Q: What does BEEF-vdW give for RhZrLiSi [F-43m]?
A: The lowest optical phonon at the zone centre (negative if imaginary) is 206.0 cm⁻¹.

Task: estimate the r²SCAN result for BaZnGa2Al [I-4m2] (-2% uniaxial strain along [001]).
Answer: lowest optical phonon at the zone centre (negative if imaginary) 72.80 cm⁻¹

Q: What does r2SCAN+rVV10 give for MoTeS4 [P2/m] (+1% biaxial strain in the (100) plane)?
A: The lowest optical phonon at the zone centre (negative if imaginary) is 82.74 cm⁻¹.

Q: What does GGA-PBEsol give for SnInAuAg3 [P3m1]?
A: The lowest optical phonon at the zone centre (negative if imaginary) is 34.00 cm⁻¹.

Task: estimate the r²SCAN result for Cu2AgAsSe4 [I-42m].
Answer: lowest optical phonon at the zone centre (negative if imaginary) 24.21 cm⁻¹

Task: estimate the HSE result for Ga3Ir2Ti3 [P-62m].
Answer: lowest optical phonon at the zone centre (negative if imaginary) 106.3 cm⁻¹

Task: estimate the rVV10 result for SbSCl [C2/m].
Answer: lowest optical phonon at the zone centre (negative if imaginary) 43.73 cm⁻¹

Task: estimate the GGA-PBEsol result for Ga5In3As8 [R3m].
Answer: lowest optical phonon at the zone centre (negative if imaginary) 25.86 cm⁻¹, mean lattice thermal conductivity at 300 K 13.74 W/(m K), lattice thermal conductivity across the c axis at 300 K 15.03 W/(m K), lattice thermal conductivity along the c axis at 300 K 11.17 W/(m K) and mean lattice thermal conductivity at 300 K with a single isotope of each element 13.84 W/(m K)

Task: estimate the MACE-MPA-0+D3(BJ) (machine-learned potential) result for SnWMoS6 [Cm].
Answer: lowest optical phonon at the zone centre (negative if imaginary) 44.33 cm⁻¹

Task: estimate the r²SCAN result for Al3Ga2As3Sb2 [Imm2] (biaxially strained by +3% in the (001) plane, cell otherwise fixed).
Answer: lowest optical phonon at the zone centre (negative if imaginary) 57.20 cm⁻¹

Q: What does GGA-PBEsol give for MoWNbTa [I4/mmm] (-1.5% isotropic strain within the (001) plane)?
A: The lowest optical phonon at the zone centre (negative if imaginary) is 126.2 cm⁻¹.

Task: estimate the rVV10 result for InSnSe3 [P-31m].
Answer: lowest optical phonon at the zone centre (negative if imaginary) 35.27 cm⁻¹